Simulation summary

TiPtNi2 (No. 63)
functional: PBEsol
atomic volume: 12 Å³/atom

ReCr5 (No. 10)
functional: PBEsol
remark: doubtful: it relaxed to a cell whose proportions differ from the given one's by over 8%
electronic DOS in a window of about ±0.4 eV centered on the Fermi energy: 0.939 states/eV per atom
highest zone-center phonon frequency of the computed cell: 332.7 cm⁻¹
maximum local spin moment: 0.512 μ_B

rocksalt TiN, +2.4% biaxial strain in (111), no Poisson relaxation
functional: r2SCAN-L
electronic DOS in a window of about ±0.2 eV centered on the Fermi energy: 0.469 states/eV per atom
mean carrier speed at the Fermi energy: 6.386 10⁵ m/s
E_strain: 21.60 meV/atom
mean in-plane stress (negative in compression): 14.88 GPa

RuAl4 (No. 187), in the AgAl4 lattice
functional: PBEsol
electrical resistivity at 300 K: 10 uOhm cm

VMoSiGe (No. 25)
functional: r²SCAN
electronic DOS in a window of about ±0.2 eV centered on the Fermi energy: 0.635 states/eV per atom

TiHfO4 (No. 88), in the TiGeO4 lattice
functional: HSE06
remark: without LO-TO splitting
maximum zone-center phonon frequency (no LO-TO splitting): 895 cm⁻¹

Ag2Al2Se3Te (No. 5)
functional: r²SCAN
lowest zone-centre optic mode frequency (negative when imaginary): 27.41 cm⁻¹
ε_∞ (isotropic average): 6.492
orientationally averaged refractive index in the long-wavelength limit: 2.548

LiGeP (R3m)
functional: HSE06
atomic volume: 23 Å³/atom

RbRhTe2 (No. 166)
functional: r²SCAN
remark: without LO-TO splitting
maximum zone-center phonon frequency (no LO-TO splitting): 193 cm⁻¹

Y2ScCu3O6 (No. 12)
functional: MACE-MPA-0 (machine-learned potential)
polycrystalline shear wave velocity: 2.872 km/s
elastic Debye temperature θ_D: 390.4 K

Hf4CN2 (I4/mmm)
functional: rev-vdW-DF2
atomic volume: 13 Å³/atom

Lu2PbI2 (No. 166), -2.25% isotropic strain within the (0001) plane
functional: HISS
theoretical min. direct gap: 1.077 eV